Relaxed structures from a DFT study of interstitial H inside the layer in free-standing monolayer GaSe

They can include metastable forms and reference structures, such as a clean host or a free molecule. Learned potentials proposed many of the starting structures, and made any amorphous part.

A slab (Ga72HSe72, charge +2, net moment 1 μB), relaxed in r2SCAN+rVV10:
145
Lattice="22.5035 0 0 -11.2517 19.4886 0 0 0 21" pbc="T T F"
Se 3.759 2.171 8.112
Se 7.5 2.164 8.116
Se 11.251 2.159 8.12
Se 15.002 2.164 8.114
Se 18.743 2.171 8.11
Se 0 2.254 8.067
Se -1.88 5.415 8.122
Se 1.88 5.416 8.123
Se 5.623 5.414 8.118
Se 16.879 5.413 8.116
Se -3.755 8.659 8.11
Se 0 8.654 8.129
Se 3.754 8.659 8.111
Se 7.494 8.665 8.125
Se 15.008 8.665 8.122
Se -5.631 11.907 8.11
Se 5.629 11.908 8.111
Se 9.374 11.912 8.118
Se 13.127 11.912 8.117
Se 11.251 15.148 8.112
Se -7.503 15.152 8.123
Se -3.758 15.161 8.131
Se 3.757 15.161 8.13
Se 7.502 15.152 8.123
Se -9.3 18.361 8.064
Se -5.622 18.411 8.123
Se -1.876 18.412 8.112
Se 1.875 18.411 8.111
Se 5.621 18.41 8.123
Se 9.298 18.362 8.063
Se 9.37 5.41 8.153
Se 13.132 5.41 8.151
Se 11.251 8.668 8.155
Se -1.883 11.905 8.153
Se 1.882 11.905 8.152
Se 0 15.165 8.156
Ga 0 -0.001 8.814
Ga 3.781 0.024 9.284
Ga 7.511 0.004 9.283
Ga 14.992 0.004 9.282
Ga 18.721 0.024 9.284
Ga 9.376 3.23 9.281
Ga 13.127 3.23 9.28
Ga 1.912 3.265 9.284
Ga 5.639 3.256 9.282
Ga 16.862 3.256 9.281
Ga 20.589 3.264 9.284
Ga 0 6.491 9.285
Ga 3.757 6.505 9.284
Ga 7.485 6.504 9.282
Ga 11.252 6.495 9.277
Ga 15.017 6.504 9.28
Ga 18.745 6.503 9.282
Ga -5.62 9.747 9.282
Ga -1.884 9.724 9.281
Ga 1.883 9.725 9.282
Ga 5.617 9.749 9.284
Ga 9.361 9.754 9.282
Ga 13.143 9.754 9.281
Ga -3.772 12.993 9.281
Ga 0 12.99 9.278
Ga 3.77 12.994 9.282
Ga 7.497 12.982 9.284
Ga 11.251 12.978 9.282
Ga 15.005 12.982 9.283
Ga -5.633 16.244 9.284
Ga 5.631 16.244 9.284
Ga 9.38 16.203 9.283
Ga 13.121 16.201 9.284
Ga -1.889 16.258 9.28
Ga 1.888 16.258 9.281
Ga 0 19.483 9.282
H 11.246 19.478 10.499
Ga 3.781 0.024 11.716
Ga 7.511 0.005 11.715
Ga 14.992 0.004 11.714
Ga 18.722 0.024 11.717
Ga 9.376 3.23 11.716
Ga 13.127 3.23 11.715
Ga 1.911 3.264 11.716
Ga 5.639 3.256 11.717
Ga 16.863 3.256 11.715
Ga 20.591 3.264 11.716
Ga 0 6.491 11.715
Ga 3.757 6.505 11.716
Ga 7.485 6.504 11.717
Ga 11.252 6.495 11.72
Ga 15.017 6.505 11.716
Ga 18.745 6.504 11.714
Ga -5.62 9.748 11.715
Ga -1.883 9.724 11.717
Ga 1.883 9.725 11.718
Ga 5.617 9.749 11.717
Ga 9.361 9.754 11.718
Ga 13.143 9.754 11.717
Ga -3.772 12.993 11.717
Ga 0 12.99 11.72
Ga 3.77 12.994 11.718
Ga 7.497 12.982 11.716
Ga 11.251 12.977 11.717
Ga 15.005 12.982 11.715
Ga -5.633 16.245 11.714
Ga 5.631 16.243 11.714
Ga 9.38 16.203 11.716
Ga 13.121 16.203 11.717
Ga -1.889 16.258 11.717
Ga 1.889 16.257 11.717
Ga 0 19.483 11.714
Ga -0.001 -0.001 12.18
Se 9.371 5.41 12.844
Se 13.133 5.41 12.844
Se 11.252 8.668 12.843
Se -1.883 11.905 12.845
Se 1.881 11.906 12.847
Se 0 15.166 12.842
Se 3.759 2.171 12.888
Se 7.5 2.164 12.883
Se 11.252 2.159 12.876
Se 15.002 2.164 12.881
Se 18.743 2.171 12.888
Se -0.001 2.253 12.933
Se -1.881 5.416 12.876
Se 1.88 5.416 12.877
Se 5.623 5.413 12.881
Se 16.879 5.413 12.88
Se -3.755 8.659 12.887
Se 0 8.654 12.871
Se 3.754 8.659 12.889
Se 7.495 8.665 12.874
Se 15.008 8.665 12.875
Se -5.631 11.907 12.887
Se 5.629 11.908 12.889
Se 9.375 11.912 12.882
Se 13.128 11.912 12.882
Se 11.251 15.148 12.888
Se -7.503 15.152 12.876
Se -3.758 15.161 12.867
Se 3.757 15.161 12.869
Se 7.502 15.152 12.876
Se -9.301 18.362 12.936
Se -5.622 18.41 12.876
Se -1.876 18.412 12.885
Se 1.875 18.411 12.885
Se 5.621 18.41 12.874
Se 9.299 18.362 12.937

A slab (Ga72HSe72, charge +1), relaxed in r2SCAN+rVV10:
145
Lattice="22.5035 0 0 -11.2517 19.4886 0 0 0 21" pbc="T T F"
Se 0.006 2.172 8.129
Se 3.756 2.169 8.12
Se 7.504 2.166 8.12
Se 11.251 2.166 8.12
Se 14.998 2.169 8.12
Se 18.748 2.172 8.129
Se -1.875 5.414 8.121
Se 1.877 5.416 8.12
Se 5.627 5.413 8.121
Se 9.377 5.411 8.12
Se 13.127 5.413 8.121
Se 16.877 5.416 8.12
Se -3.75 8.661 8.123
Se 0 8.661 8.122
Se 3.749 8.659 8.12
Se 7.501 8.655 8.12
Se 11.253 8.655 8.12
Se 15.005 8.659 8.12
Se -5.624 11.909 8.12
Se -1.875 11.909 8.122
Se 1.875 11.909 8.121
Se 5.623 11.901 8.128
Se 9.378 11.896 8.116
Se 13.131 11.901 8.129
Se 7.424 15.113 8.068
Se 11.329 15.113 8.068
Se -7.493 15.159 8.129
Se -3.747 15.157 8.119
Se -0.003 15.157 8.12
Se 3.742 15.159 8.127
Se -9.364 18.412 8.115
Se -5.619 18.408 8.12
Se -1.875 18.406 8.121
Se 1.87 18.408 8.12
Se 5.615 18.413 8.115
Se 9.377 18.495 8.068
Ga 9.376 16.241 8.817
Ga 0.039 0.019 9.284
Ga 3.773 0.012 9.283
Ga 7.509 0.005 9.283
Ga 11.245 0.005 9.284
Ga 14.98 0.013 9.283
Ga 18.715 0.02 9.283
Ga 9.377 3.248 9.284
Ga -1.875 3.26 9.286
Ga 1.891 3.26 9.285
Ga 5.635 3.251 9.284
Ga 13.119 3.251 9.284
Ga 16.863 3.26 9.285
Ga -3.751 6.498 9.284
Ga 0.002 6.498 9.284
Ga 3.753 6.494 9.284
Ga 7.503 6.487 9.284
Ga 11.251 6.487 9.284
Ga 15.001 6.495 9.284
Ga -5.624 9.742 9.284
Ga -1.875 9.744 9.284
Ga 1.874 9.742 9.284
Ga 5.623 9.725 9.284
Ga 9.377 9.718 9.283
Ga 13.131 9.724 9.284
Ga 7.504 12.948 9.284
Ga 11.25 12.95 9.284
Ga -7.49 12.986 9.285
Ga -3.747 12.992 9.284
Ga -0.002 12.992 9.284
Ga 3.741 12.987 9.285
Ga -5.607 16.247 9.284
Ga -1.875 16.242 9.283
Ga 1.858 16.247 9.284
Ga -9.34 16.264 9.284
Ga 5.589 16.264 9.283
H 9.378 16.24 10.499
Ga 0.04 0.019 11.716
Ga 3.774 0.013 11.716
Ga 7.509 0.005 11.716
Ga 11.246 0.005 11.716
Ga 14.981 0.013 11.716
Ga 18.716 0.019 11.715
Ga 9.377 3.248 11.716
Ga -1.875 3.26 11.715
Ga 1.891 3.26 11.716
Ga 5.635 3.251 11.716
Ga 13.119 3.251 11.716
Ga 16.864 3.26 11.716
Ga -3.751 6.498 11.716
Ga 0.002 6.498 11.716
Ga 3.753 6.494 11.716
Ga 7.503 6.487 11.716
Ga 11.251 6.487 11.716
Ga 15.001 6.495 11.716
Ga -5.624 9.742 11.716
Ga -1.874 9.744 11.716
Ga 1.875 9.741 11.716
Ga 5.623 9.725 11.715
Ga 9.377 9.718 11.717
Ga 13.131 9.724 11.715
Ga 7.504 12.948 11.715
Ga 11.25 12.948 11.715
Ga -7.49 12.986 11.714
Ga -3.747 12.992 11.716
Ga -0.002 12.992 11.716
Ga 3.741 12.986 11.714
Ga -5.606 16.247 11.715
Ga -1.875 16.242 11.716
Ga 1.858 16.246 11.715
Ga -9.339 16.264 11.715
Ga 5.589 16.264 11.715
Ga 9.378 16.239 12.183
Se 0.006 2.171 12.871
Se 3.757 2.169 12.88
Se 7.504 2.166 12.88
Se 11.251 2.166 12.88
Se 14.998 2.169 12.88
Se 18.748 2.171 12.871
Se -1.875 5.414 12.879
Se 1.877 5.416 12.88
Se 5.627 5.413 12.879
Se 9.377 5.411 12.88
Se 13.127 5.413 12.879
Se 16.877 5.416 12.88
Se -3.75 8.661 12.877
Se 0.001 8.661 12.878
Se 3.749 8.659 12.88
Se 7.501 8.655 12.88
Se 11.253 8.655 12.88
Se 15.005 8.659 12.88
Se -5.624 11.909 12.88
Se -1.874 11.909 12.877
Se 1.875 11.909 12.878
Se 5.624 11.901 12.871
Se 9.377 11.896 12.884
Se 13.131 11.901 12.87
Se 7.425 15.112 12.929
Se 11.33 15.112 12.932
Se -7.492 15.159 12.87
Se -3.747 15.157 12.88
Se -0.002 15.157 12.88
Se 3.743 15.159 12.871
Se -9.364 18.412 12.884
Se -5.619 18.408 12.88
Se -1.875 18.406 12.879
Se 1.87 18.407 12.879
Se 5.616 18.412 12.883
Se 9.377 18.494 12.931

A slab (Ga72HSe72, net moment 1 μB), relaxed in r2SCAN+rVV10:
145
Lattice="22.5035 0 0 -11.2517 19.4886 0 0 0 21" pbc="T T F"
Se 0.005 2.172 8.131
Se 3.754 2.167 8.129
Se 7.504 2.164 8.129
Se 11.254 2.164 8.127
Se 15.005 2.163 8.124
Se 18.752 2.174 8.124
Se -1.874 5.417 8.126
Se 1.877 5.416 8.128
Se 5.627 5.412 8.129
Se 9.378 5.411 8.128
Se 13.129 5.411 8.126
Se 16.877 5.417 8.125
Se -3.752 8.664 8.127
Se -0.001 8.662 8.128
Se 3.749 8.659 8.128
Se 7.501 8.658 8.129
Se 11.253 8.659 8.129
Se 15 8.665 8.128
Se -5.63 11.912 8.131
Se -1.878 11.91 8.128
Se 1.873 11.907 8.128
Se 5.622 11.902 8.131
Se 9.379 11.901 8.126
Se 13.123 11.915 8.126
Se 7.479 15.124 8.094
Se -7.507 15.158 8.127
Se -3.755 15.158 8.13
Se -0.004 15.157 8.127
Se 3.742 15.155 8.125
Se -9.368 18.408 8.126
Se -5.623 18.405 8.131
Se -1.873 18.405 8.128
Se 1.878 18.404 8.125
Se 5.634 18.401 8.131
Se 9.395 18.442 8.094
Se 11.23 15.17 8.184
Ga 0.018 0.007 9.288
Ga 3.757 0.003 9.29
Ga 7.506 -0.001 9.289
Ga 15.005 -0.002 9.284
Ga 5.63 3.248 9.29
Ga 9.38 3.246 9.288
Ga 13.131 3.245 9.285
Ga -1.878 3.252 9.286
Ga 1.881 3.253 9.289
Ga 16.878 3.251 9.284
Ga -3.751 6.498 9.286
Ga 0 6.498 9.288
Ga 3.752 6.495 9.289
Ga 7.503 6.493 9.289
Ga 11.254 6.492 9.288
Ga 15.002 6.498 9.286
Ga -5.627 9.746 9.288
Ga -1.877 9.745 9.288
Ga 1.874 9.743 9.289
Ga 5.624 9.736 9.289
Ga 9.377 9.737 9.289
Ga 13.126 9.749 9.288
Ga -3.752 12.993 9.289
Ga -0.002 12.992 9.288
Ga 3.746 12.994 9.287
Ga 7.504 12.973 9.288
Ga 11.247 12.986 9.295
Ga 14.998 12.995 9.29
Ga -9.373 16.248 9.295
Ga -5.631 16.239 9.289
Ga -1.877 16.24 9.288
Ga 1.873 16.238 9.286
Ga 5.637 16.234 9.282
Ga 9.258 16.309 9.252
Ga 0.004 19.487 9.286
Ga 7.513 19.482 9.283
H 8.018 17.025 10.49
Ga 0.019 0.007 11.72
Ga 3.758 0.003 11.722
Ga 7.506 -0.001 11.72
Ga 15.005 -0.002 11.715
Ga 5.63 3.248 11.721
Ga 9.38 3.246 11.72
Ga 13.131 3.245 11.717
Ga 16.879 3.25 11.716
Ga -1.878 3.25 11.717
Ga 1.881 3.253 11.72
Ga -3.751 6.497 11.718
Ga 0 6.497 11.719
Ga 3.752 6.495 11.721
Ga 7.503 6.493 11.721
Ga 11.255 6.492 11.719
Ga 15.003 6.497 11.717
Ga -5.627 9.745 11.719
Ga -1.876 9.745 11.719
Ga 1.874 9.743 11.72
Ga 5.624 9.736 11.72
Ga 9.378 9.737 11.721
Ga 13.127 9.747 11.72
Ga -3.751 12.992 11.72
Ga -0.001 12.992 11.719
Ga 3.747 12.994 11.718
Ga 7.505 12.973 11.719
Ga 11.25 12.982 11.721
Ga 14.999 12.994 11.722
Ga -9.368 16.247 11.722
Ga -5.628 16.239 11.722
Ga -1.876 16.24 11.719
Ga 1.875 16.238 11.717
Ga 5.639 16.235 11.713
Ga 0.005 19.486 11.718
Ga 7.512 19.479 11.714
Ga 9.285 16.293 11.768
Se 11.245 15.162 12.845
Se 0.004 2.172 12.875
Se 3.754 2.168 12.881
Se 7.505 2.164 12.881
Se 11.256 2.163 12.878
Se 15.006 2.163 12.876
Se 18.752 2.17 12.875
Se -1.875 5.415 12.878
Se 1.876 5.416 12.881
Se 5.627 5.413 12.881
Se 9.379 5.411 12.88
Se 13.13 5.41 12.878
Se 16.877 5.415 12.877
Se -3.751 8.662 12.879
Se -0.001 8.662 12.88
Se 3.749 8.659 12.882
Se 7.501 8.657 12.881
Se 11.254 8.658 12.879
Se 15.002 8.662 12.878
Se -5.628 11.91 12.879
Se -1.876 11.91 12.88
Se 1.874 11.908 12.879
Se 5.622 11.903 12.876
Se 9.377 11.9 12.885
Se 13.127 11.91 12.887
Se 7.48 15.128 12.906
Se -7.502 15.157 12.887
Se -3.752 15.158 12.88
Se -0.001 15.157 12.879
Se 3.746 15.156 12.876
Se -9.368 18.41 12.886
Se -5.621 18.406 12.88
Se -1.871 18.405 12.88
Se 1.88 18.404 12.877
Se 5.634 18.401 12.867
Se 9.392 18.439 12.906

A slab (Ga72HSe72, net moment 1 μB), relaxed in r2SCAN+rVV10:
145
Lattice="22.5035 0 0 -11.2517 19.4886 0 0 0 21" pbc="T T F"
Se 0.002 2.295 7.947
Se -9.261 18.341 7.943
Se 9.246 18.331 7.919
Se 7.502 2.169 8.125
Se 11.251 2.166 8.133
Se 15 2.169 8.121
Se 5.629 5.413 8.126
Se 9.377 5.414 8.13
Se 13.126 5.415 8.129
Se 16.875 5.414 8.122
Se -3.751 8.665 8.125
Se 0.001 8.665 8.126
Se 3.751 8.664 8.126
Se 7.501 8.661 8.133
Se 11.252 8.661 8.129
Se 15.003 8.662 8.132
Se -5.622 11.908 8.125
Se -1.875 11.91 8.132
Se 1.875 11.909 8.131
Se 5.622 11.905 8.124
Se 9.378 11.907 8.121
Se 13.126 11.908 8.121
Se 7.498 15.146 8.143
Se -3.747 15.157 8.126
Se -0.001 15.158 8.131
Se 3.745 15.155 8.121
Se -1.873 18.405 8.126
Se 1.869 18.405 8.124
Se 5.614 18.41 8.144
Se 3.745 2.163 8.166
Se 18.759 2.164 8.156
Se -1.881 5.417 8.151
Se 1.882 5.415 8.154
Se -7.5 15.151 8.151
Se 11.254 15.165 8.157
Se -5.621 18.411 8.154
Ga 11.236 19.476 8.793
Ga 7.514 0.007 9.293
Ga 14.987 0.007 9.289
Ga -1.84 3.235 9.281
Ga 1.841 3.233 9.288
Ga 9.375 3.25 9.291
Ga 13.129 3.25 9.288
Ga 5.637 3.254 9.296
Ga 16.867 3.254 9.288
Ga 0.001 6.507 9.293
Ga 3.762 6.504 9.293
Ga 7.502 6.495 9.291
Ga 11.252 6.497 9.29
Ga 15.002 6.495 9.288
Ga 18.741 6.504 9.291
Ga -5.623 9.746 9.288
Ga -1.875 9.743 9.289
Ga 1.876 9.743 9.29
Ga 5.624 9.745 9.289
Ga 9.379 9.746 9.288
Ga 13.126 9.746 9.288
Ga -3.751 12.993 9.289
Ga 0 12.993 9.29
Ga 3.751 12.992 9.288
Ga 7.499 12.977 9.288
Ga 11.252 12.982 9.287
Ga 15.004 12.979 9.291
Ga -5.616 16.236 9.294
Ga -1.876 16.242 9.29
Ga 1.875 16.242 9.288
Ga 5.615 16.234 9.286
Ga -9.37 16.279 9.281
Ga 9.366 16.277 9.27
Ga -7.532 19.465 9.286
Ga -0.001 19.487 9.29
Ga 7.527 19.464 9.268
H -11.247 19.482 10.506
Ga 7.516 0.007 11.722
Ga 14.992 0.007 11.717
Ga -1.84 3.237 11.73
Ga 1.842 3.239 11.736
Ga 9.376 3.25 11.723
Ga 13.13 3.25 11.721
Ga 5.636 3.254 11.724
Ga 16.869 3.254 11.716
Ga 0 6.508 11.721
Ga 3.763 6.506 11.722
Ga 7.502 6.495 11.723
Ga 11.252 6.497 11.721
Ga 15.003 6.495 11.721
Ga 18.741 6.506 11.719
Ga -5.623 9.746 11.72
Ga -1.875 9.744 11.722
Ga 1.877 9.745 11.723
Ga 5.625 9.747 11.722
Ga 9.379 9.746 11.721
Ga 13.126 9.746 11.72
Ga -3.751 12.993 11.722
Ga 0.001 12.993 11.721
Ga 3.753 12.994 11.72
Ga 7.501 12.98 11.716
Ga 11.252 12.982 11.716
Ga 15.004 12.979 11.719
Ga -5.615 16.236 11.721
Ga -1.875 16.242 11.723
Ga 1.877 16.242 11.72
Ga 5.618 16.237 11.714
Ga -9.368 16.278 11.73
Ga 9.373 16.28 11.719
Ga -7.527 19.463 11.735
Ga 0.002 19.486 11.722
Ga 7.534 19.466 11.717
Ga 0.018 0.01 12.216
Se 18.759 2.16 12.846
Se 11.25 15.166 12.845
Se 3.745 2.162 12.856
Se 7.504 2.169 12.89
Se 11.253 2.166 12.878
Se 15.003 2.168 12.885
Se -1.883 5.419 12.862
Se 1.884 5.421 12.865
Se 5.629 5.414 12.89
Se 9.378 5.415 12.882
Se 13.127 5.415 12.88
Se 16.875 5.413 12.886
Se -3.752 8.666 12.885
Se 0.001 8.667 12.887
Se 3.753 8.668 12.887
Se 7.502 8.663 12.878
Se 11.252 8.662 12.88
Se 15.003 8.662 12.877
Se -5.623 11.907 12.885
Se -1.875 11.91 12.88
Se 1.877 11.911 12.879
Se 5.625 11.91 12.884
Se 9.379 11.909 12.885
Se 13.125 11.909 12.886
Se -7.501 15.149 12.862
Se -3.746 15.156 12.887
Se 0.002 15.159 12.879
Se 3.75 15.158 12.884
Se 7.505 15.154 12.854
Se -5.615 18.41 12.864
Se -1.869 18.405 12.887
Se 1.874 18.405 12.884
Se 5.624 18.412 12.854
Se -0.001 2.309 13.078
Se -9.252 18.333 13.081
Se 9.269 18.345 13.056

A slab (Ga72HSe72, charge +1), relaxed in HSE06:
145
Lattice="22.6561 0 0 -11.328 19.6207 0 0 0 21" pbc="T T F"
Se 0.006 2.188 8.127
Se 3.782 2.185 8.121
Se 7.554 2.182 8.122
Se 11.326 2.181 8.12
Se 15.099 2.184 8.117
Se 18.876 2.187 8.125
Se 9.44 5.448 8.122
Se -1.887 5.452 8.122
Se 1.89 5.454 8.124
Se 5.665 5.45 8.126
Se 13.216 5.45 8.121
Se 16.992 5.453 8.119
Se -3.775 8.72 8.124
Se 0.001 8.72 8.127
Se 3.774 8.718 8.125
Se 7.551 8.714 8.123
Se 11.329 8.713 8.12
Se 15.107 8.718 8.119
Se -5.662 11.99 8.12
Se -1.887 11.99 8.124
Se 1.887 11.989 8.124
Se 5.661 11.982 8.13
Se 9.44 11.976 8.114
Se 13.22 11.982 8.125
Se 7.476 15.216 8.066
Se 11.405 15.217 8.066
Se -7.543 15.262 8.125
Se -3.772 15.26 8.119
Se -0.002 15.26 8.12
Se 3.768 15.261 8.127
Se -9.427 18.538 8.112
Se -5.657 18.534 8.119
Se -1.888 18.531 8.121
Se 1.882 18.533 8.118
Se 5.652 18.538 8.112
Se 9.441 18.619 8.065
Ga 9.44 16.351 8.804
Ga 0.041 0.021 9.273
Ga 3.8 0.013 9.275
Ga 7.56 0.006 9.277
Ga 11.322 0.006 9.276
Ga 15.081 0.014 9.273
Ga 18.841 0.021 9.272
Ga -1.888 3.282 9.278
Ga 1.903 3.282 9.28
Ga 5.673 3.273 9.28
Ga 9.441 3.27 9.278
Ga 13.208 3.273 9.276
Ga 16.978 3.282 9.275
Ga -3.777 6.542 9.278
Ga 0.002 6.542 9.281
Ga 3.779 6.539 9.283
Ga 7.554 6.531 9.281
Ga 11.327 6.531 9.278
Ga 15.102 6.539 9.276
Ga -5.662 9.808 9.276
Ga -1.888 9.81 9.28
Ga 1.887 9.808 9.282
Ga 5.661 9.791 9.282
Ga 9.441 9.783 9.277
Ga 13.22 9.791 9.276
Ga 7.554 13.036 9.275
Ga 11.327 13.035 9.273
Ga -7.541 13.075 9.275
Ga -3.773 13.081 9.277
Ga -0.002 13.081 9.279
Ga 3.766 13.075 9.281
Ga -9.401 16.375 9.272
Ga -5.645 16.357 9.275
Ga -1.888 16.353 9.277
Ga 1.87 16.358 9.277
Ga 5.626 16.375 9.273
H 9.441 16.35 10.5
Ga 0.042 0.022 11.729
Ga 3.801 0.014 11.733
Ga 7.56 0.006 11.734
Ga 11.321 0.006 11.733
Ga 15.081 0.014 11.731
Ga 18.84 0.022 11.728
Ga -1.887 3.282 11.732
Ga 1.904 3.283 11.736
Ga 5.673 3.274 11.737
Ga 9.44 3.27 11.736
Ga 13.208 3.274 11.733
Ga 16.977 3.283 11.731
Ga -3.776 6.543 11.734
Ga 0.002 6.543 11.738
Ga 3.779 6.539 11.74
Ga 7.554 6.531 11.738
Ga 11.327 6.531 11.735
Ga 15.102 6.539 11.733
Ga -5.662 9.808 11.733
Ga -1.887 9.81 11.736
Ga 1.887 9.808 11.739
Ga 5.661 9.791 11.738
Ga 9.44 9.783 11.735
Ga 13.22 9.791 11.732
Ga 7.554 13.034 11.731
Ga 11.327 13.034 11.729
Ga -7.541 13.075 11.729
Ga -3.773 13.08 11.734
Ga -0.002 13.08 11.736
Ga 3.766 13.074 11.734
Ga -9.4 16.375 11.728
Ga -5.645 16.358 11.731
Ga -1.887 16.353 11.734
Ga 1.87 16.357 11.733
Ga 5.625 16.375 11.729
Ga 9.441 16.351 12.197
Se 0.005 2.186 12.882
Se 3.781 2.183 12.893
Se 7.555 2.181 12.893
Se 11.327 2.181 12.891
Se 15.1 2.184 12.888
Se 18.875 2.186 12.88
Se 5.665 5.45 12.895
Se 9.441 5.448 12.893
Se 13.216 5.45 12.889
Se -1.888 5.451 12.892
Se 1.889 5.452 12.895
Se 16.991 5.452 12.89
Se -3.776 8.72 12.889
Se 0 8.72 12.893
Se 3.775 8.718 12.897
Se 7.552 8.714 12.894
Se 11.33 8.714 12.891
Se 15.106 8.718 12.89
Se -5.663 11.99 12.889
Se -1.888 11.991 12.89
Se 1.888 11.991 12.894
Se 5.662 11.983 12.885
Se 9.441 11.977 12.893
Se 13.219 11.983 12.88
Se 7.477 15.218 12.935
Se 11.405 15.217 12.934
Se -7.544 15.262 12.879
Se -3.773 15.26 12.89
Se -0.002 15.261 12.891
Se 3.769 15.263 12.882
Se -9.428 18.537 12.891
Se -5.658 18.533 12.89
Se -1.887 18.531 12.89
Se 1.883 18.533 12.889
Se 5.653 18.538 12.89
Se 9.44 18.618 12.934

A slab (Ga72HSe72, net moment 1 μB), relaxed in HSE06:
145
Lattice="22.6561 0 0 -11.328 19.6207 0 0 0 21" pbc="T T F"
Se 0.004 2.188 8.124
Se 3.779 2.182 8.123
Se 7.554 2.179 8.122
Se 11.33 2.179 8.122
Se 15.107 2.179 8.12
Se 18.878 2.187 8.12
Se 5.665 5.45 8.122
Se 9.442 5.449 8.122
Se 13.218 5.449 8.122
Se -1.888 5.454 8.121
Se 1.889 5.453 8.121
Se 16.99 5.454 8.121
Se -3.779 8.723 8.123
Se -0.002 8.722 8.122
Se 3.774 8.718 8.121
Se 7.552 8.717 8.123
Se 11.33 8.718 8.124
Se 15.101 8.725 8.124
Se -5.67 11.994 8.126
Se -1.892 11.991 8.122
Se 1.885 11.989 8.121
Se 5.66 11.983 8.124
Se 9.442 11.982 8.121
Se 13.21 11.997 8.123
Se 7.527 15.226 8.088
Se -7.561 15.262 8.123
Se -3.781 15.261 8.124
Se -0.004 15.26 8.121
Se 3.77 15.259 8.121
Se -9.432 18.533 8.121
Se -5.662 18.53 8.124
Se -1.886 18.53 8.122
Se 1.891 18.529 8.12
Se 5.671 18.527 8.122
Se 9.458 18.569 8.088
Se 11.301 15.277 8.184
Ga 9.31 16.425 9.238
Ga 0.018 0.009 9.276
Ga 3.782 0.003 9.277
Ga 7.556 -0.001 9.276
Ga 11.331 -0.002 9.274
Ga 15.107 -0.002 9.272
Ga -1.892 3.274 9.274
Ga 1.893 3.276 9.276
Ga 5.667 3.27 9.275
Ga 9.443 3.268 9.275
Ga 13.219 3.268 9.274
Ga 16.992 3.274 9.274
Ga -3.777 6.542 9.275
Ga 0 6.542 9.275
Ga 3.777 6.54 9.275
Ga 7.554 6.537 9.275
Ga 11.33 6.537 9.276
Ga 15.103 6.543 9.276
Ga -5.666 9.813 9.277
Ga -1.89 9.812 9.275
Ga 1.886 9.81 9.275
Ga 5.662 9.803 9.276
Ga 9.441 9.803 9.277
Ga 13.214 9.816 9.277
Ga -3.779 13.081 9.276
Ga -0.002 13.081 9.274
Ga 3.772 13.083 9.274
Ga 7.554 13.06 9.276
Ga 11.321 13.077 9.285
Ga 15.098 13.084 9.279
Ga -5.67 16.35 9.277
Ga 1.886 16.348 9.274
Ga 5.679 16.348 9.271
Ga -9.44 16.359 9.285
Ga -1.89 16.35 9.275
Ga 7.562 19.611 9.27
H 8.086 17.134 10.487
Ga 0.02 0.008 11.732
Ga 3.783 0.003 11.734
Ga 7.556 -0.001 11.732
Ga 11.332 -0.002 11.731
Ga 15.108 -0.002 11.728
Ga 1.893 3.276 11.731
Ga 5.668 3.27 11.732
Ga 9.443 3.268 11.731
Ga 13.22 3.267 11.731
Ga 16.994 3.271 11.73
Ga 20.764 3.272 11.73
Ga -3.777 6.541 11.732
Ga -0.001 6.541 11.731
Ga 3.777 6.54 11.731
Ga 7.554 6.537 11.732
Ga 11.331 6.536 11.732
Ga 15.105 6.541 11.732
Ga -5.665 9.811 11.733
Ga -1.89 9.811 11.732
Ga 1.887 9.81 11.731
Ga 5.662 9.803 11.732
Ga 9.441 9.803 11.734
Ga 13.216 9.813 11.735
Ga -3.778 13.081 11.733
Ga -0.001 13.081 11.731
Ga 3.772 13.083 11.73
Ga 7.554 13.059 11.732
Ga 11.325 13.07 11.736
Ga 15.1 13.083 11.736
Ga -5.667 16.35 11.734
Ga 1.888 16.349 11.729
Ga 5.682 16.349 11.725
Ga -9.432 16.358 11.736
Ga -1.889 16.35 11.731
Ga 7.563 19.604 11.723
Ga 9.349 16.403 11.791
Se 0.004 2.187 12.882
Se 3.78 2.183 12.886
Se 7.555 2.18 12.885
Se 11.331 2.178 12.884
Se 15.108 2.177 12.883
Se 18.879 2.181 12.879
Se 5.665 5.45 12.885
Se 9.442 5.448 12.885
Se 13.218 5.447 12.885
Se -1.888 5.452 12.884
Se 1.889 5.453 12.885
Se 16.992 5.451 12.884
Se -3.777 8.721 12.885
Se -0.001 8.721 12.884
Se 3.774 8.718 12.885
Se 7.551 8.716 12.886
Se 11.33 8.716 12.886
Se 15.103 8.721 12.886
Se -5.666 11.992 12.886
Se -1.889 11.991 12.885
Se 1.887 11.99 12.883
Se 5.659 11.984 12.882
Se 9.439 11.98 12.893
Se 13.215 11.991 12.894
Se 7.53 15.229 12.912
Se -7.553 15.261 12.894
Se -3.777 15.261 12.885
Se -0.001 15.26 12.884
Se 3.774 15.26 12.88
Se 11.322 15.264 12.855
Se -9.432 18.536 12.893
Se -5.66 18.531 12.886
Se -1.884 18.53 12.885
Se 1.893 18.529 12.883
Se 5.672 18.526 12.876
Se 9.455 18.564 12.912
